First-principles data

* Li3InS2 (Cmme, no. 67): revPBE+D3(BJ) lowest optical phonon frequency at Γ (imaginary shown as negative) -145.0 cm^-1
* Al2NP (R3m, no. 160), +1.5% (0001) biaxial strain: GGA-PBE lowest optical phonon frequency at Γ (imaginary shown as negative) 151.9 cm^-1
* YPbPI2 (P-6m2), at 6 GPa: PBE+D3(BJ) lowest optical phonon frequency at Γ (imaginary shown as negative) -175.1 cm^-1
* Cd4Zn4S3Te5 (P3m1): Stillinger-Weber (force field) lowest optical phonon frequency at Γ (imaginary shown as negative) 23.80 cm^-1
* Ga4AlBN6 (P3m1, no. 156): MACE-MPA-0 (machine-learned potential) lowest optical phonon frequency at Γ (imaginary shown as negative) -58.20 cm^-1
* Hg3S2Te (I4/mmm): MACE-MPA-0 (machine-learned potential) lowest optical phonon frequency at Γ (imaginary shown as negative) -52.38 cm^-1
* alpha-LiAlO2 (R-3m), +2.4% biaxial strain in the (0001) plane, other dimensions held: GGA-PBEsol lowest optical phonon frequency at Γ (imaginary shown as negative) 228.0 cm^-1, mean electronic dielectric constant ε_∞ 3.155, long-wavelength index of refraction (isotropic average) 1.776, birefringence Δn (n_e − n_o) -0.071 [lab value: unstrained LiAlO2 (phase not stated): refractive index 1.606 (at 589 nm, along c)]
* 4H-GeC (P63mc), +2% biaxial strain in the (0001) plane: GGA-PBEsol lowest optical phonon frequency at Γ (imaginary shown as negative) 116.8 cm^-1
* AlIn2SbAs2 (I-4m2, no. 119): DFT-LDA lowest optical phonon frequency at Γ (imaginary shown as negative) 40.32 cm^-1
* ZnGeN2 (R3m): PBE+D3 lowest optical phonon frequency at Γ (imaginary shown as negative) 120.6 cm^-1
* GaSc3YN5 (R3m, no. 160): GGA-PBE lowest optical phonon frequency at Γ (imaginary shown as negative) 79.27 cm^-1
* chalcopyrite CuGaSe2 (I-42d), +0.5% biaxial strain in the (001) plane: MACE-MPA-0+D3(BJ) (machine-learned potential) lowest optical phonon frequency at Γ (imaginary shown as negative) 61.01 cm^-1